Simulation summary

A Ga atom (bonded to 4 O; to 5 O without the defect; 2.55 Å from the defect) at an O vacancy (charge 0; the missing O was bonded to 1 In and 2 Ga; nearest metals Ga at 1.5 Å, In at 1.6 Å, Ga at 2.6 Å, Ga at 3.3 Å and In at 3.4 Å) in amorphous In-Ga oxide (In:Ga = 1:1) was studied in r2SCAN meta-GGA (remark: such values missed their lab check; a learned potential made the glass), where its ⁷¹Ga quadrupole coupling constant (C_Q) equals 29.4 MHz and its asymmetry parameter of the nuclear quadrupole interaction equals 0.60.
A Ga atom (bonded to 4 O; 3.36 Å from the defect) at an O vacancy with one H 2.5 Å away (charge -1; as H on metal; the missing O was bonded to 2 Ga and 1 Zn; the metals nearest to the vacant site are Ga at 1.4 Å, Zn at 1.6 Å, Ga at 2.9 Å, Ga at 3.4 Å and Zn at 3.4 Å) in amorphous InGaZnO_x (In/Ga/Zn molar ratio 2/3/1) was studied in LAK on r²SCAN geometries (remark: such values missed their lab check; a learned potential made the glass; metals trap two of the electrons, and in HSE06 such forms are almost never as stable as charge +1), where its ⁷¹Ga quadrupole coupling constant (C_Q) equals -17.6 MHz.
A Ga atom (bonded to 4 O at 1.84 to 1.92 Å) in gallium zinc oxide (amorphous, 2 Ga per 1 Zn) (pristine structure from quench run 5) was studied in LAK on r²SCAN geometries (remark: such values missed their lab check; a learned potential made the glass), where its ⁷¹Ga quadrupole coupling constant (C_Q) equals -12.7 MHz.
Within HSE06 on r²SCAN geometries, a Ga atom (bonded to 5 O; 3.07 Å from the defect) at an O vacancy holding one H (charge -1; as H on metal; the missing O was bonded to 1 In and 2 Ga; nearest metals Ga at 1.7 Å, In at 1.9 Å, Ga at 2.1 Å, Ga at 3.1 Å and Ga at 3.6 Å) in indium gallium oxide (amorphous, 1 In per 5 Ga) (remark: such values missed their lab check; a learned potential made the glass; metals trap two of the electrons, and in HSE06 such forms are almost never as stable as charge +1) is found to have a ⁷¹Ga quadrupole coupling constant (C_Q) of -19.0 MHz.
Within r2SCAN meta-GGA, a Ga atom (bonded to 5 O; 3.78 Å from the defect) at an O vacancy (charge +2; the missing O was bonded to 2 Ga and 1 Zn; nearest metals Ga at 1.6 Å, Ga at 2.4 Å, Zn at 2.8 Å, Ga at 3.4 Å and Ga at 3.6 Å) in amorphous Ga-Zn oxide (Ga:Zn = 5:1) (remark: such values missed their lab check; a learned potential made the glass) is found to have a ⁷¹Ga quadrupole coupling constant (C_Q) of -30.2 MHz and an asymmetry parameter of the nuclear quadrupole interaction of 0.15.
A Ga atom (bonded to 4 O; 3.63 Å from the defect) at an O vacancy (charge 0; the missing O was bonded to 3 Ga; nearest metals Ga at 1.5 Å, Ga at 1.7 Å, Ga at 2.5 Å, Ga at 3.3 Å and Ga at 3.5 Å) in amorphous InGaZnO_x (In/Ga/Zn molar ratio 1/4/1) was studied in r2SCAN meta-GGA (remark: such values missed their lab check; a learned potential made the glass), where its ⁷¹Ga quadrupole coupling constant (C_Q) equals 11.2 MHz and its asymmetry parameter of the nuclear quadrupole interaction equals 0.71.
A Ga atom (bonded to 5 O; 3.34 Å from the defect) at an O vacancy holding one H (charge -1; as H on metal; the missing O was bonded to 1 In and 3 Ga; nearest metals Ga at 1.7 Å, Ga at 1.9 Å, Ga at 2.2 Å, In at 2.5 Å and Ga at 3.4 Å) in amorphous In-Ga oxide (In:Ga = 1:2) was studied in LAK on r²SCAN geometries (remark: such values missed their lab check; a learned potential made the glass; it may ionize in a larger cell; metals trap two of the electrons, and in HSE06 such forms are almost never as stable as charge +1), where its ⁷¹Ga quadrupole coupling constant (C_Q) equals 14.6 MHz.
A Ga atom (bonded to 4 O; 3.98 Å from the defect) at interstitial H (charge +1; as a hydroxyl; nearest metals Zn at 2.4 Å, Ga at 2.4 Å, Zn at 2.4 Å, Ga at 2.6 Å and Zn at 3.0 Å) in gallium zinc oxide (amorphous, 1 Ga per 1 Zn) was studied in HSE06 on r²SCAN geometries (remark: such values missed their lab check; a learned potential made the glass), where its ⁷¹Ga quadrupole coupling constant (C_Q) equals -19.4 MHz.
A Ga atom (bonded to 4 O; 3.34 Å from the defect) at interstitial H (charge -1; as H on metal; nearest metals Ga at 1.7 Å, Ga at 1.9 Å, Ga at 2.8 Å, Ga at 3.2 Å and Ga at 3.3 Å) in Ga2O3 in the amorphous phase was studied in LAK on r²SCAN geometries (remark: such values missed their lab check; a learned potential made the glass; usually not the lowest form at this charge), where its ⁷¹Ga quadrupole coupling constant (C_Q) equals -20.4 MHz.
A Ga atom (bonded to 4 O; 3.46 Å from the defect) at interstitial H (charge -1; as H on metal; nearest metals Zn at 1.6 Å, Zn at 1.8 Å, Zn at 2.9 Å, In at 3.3 Å and Ga at 3.5 Å) in amorphous InGaZnO_x (In/Ga/Zn molar ratio 1/2/1) was studied in HSE06 on r²SCAN geometries (remark: such values missed their lab check; a learned potential made the glass; usually not the lowest form at this charge; includes a lasting rearrangement of the glass), where its ⁷¹Ga quadrupole coupling constant (C_Q) equals 15.5 MHz.
Within LAK on r²SCAN geometries, a Ga atom (bonded to 5 O; 2.50 Å from the defect) at interstitial H (charge +1; as a hydroxyl; nearest metals Ga at 2.4 Å, Ga at 2.5 Å, Ga at 2.5 Å, Zn at 2.6 Å and In at 3.1 Å) in amorphous InGaZnO_x (In/Ga/Zn molar ratio 1/3/2) (remark: such values missed their lab check; a learned potential made the glass) is found to have a ⁷¹Ga quadrupole coupling constant (C_Q) of 26.0 MHz.
Within r2SCAN meta-GGA, a Ga atom (neighbours O at 1.84, 1.86 and 1.91 Å; H at 1.58 Å; nearest metal Zn at 2.96 Å; 1.58 Å from the defect) at an O vacancy holding one H (charge +1; as H on metal; the missing O was bonded to 1 Ga and 3 Zn; nearest metals Ga at 1.7 Å, Zn at 2.2 Å, Zn at 2.3 Å, Zn at 2.6 Å and Zn at 3.4 Å) in gallium zinc oxide (amorphous, 1 Ga per 2 Zn) (remark: such values missed their lab check; a learned potential made the glass; the sign means little, as η is near 1) is found to have a ⁷¹Ga quadrupole coupling constant (C_Q) of 18.5 MHz and an asymmetry parameter of the nuclear quadrupole interaction of 0.99.
A Ga atom (bonded to 5 O; 3.52 Å from the defect) at an O vacancy (charge +2; the missing O was bonded to 3 In and 1 Ga; nearest metals In at 2.3 Å, Ga at 2.4 Å, In at 2.5 Å, In at 3.2 Å and Ga at 3.5 Å) in amorphous In-Ga oxide (In:Ga = 2:1) was studied in HSE06 on r²SCAN geometries (remark: such values missed their lab check; a learned potential made the glass), where its ⁷¹Ga quadrupole coupling constant (C_Q) equals 15.0 MHz.